First-principles data

According to HSE06, Pb2ZrTiO6 (Pmm2) has a computed smallest direct gap of 3.620 eV.
At the LDA level, Al2TeSe (P3m1) shows a computed smallest direct gap of 1.242 eV.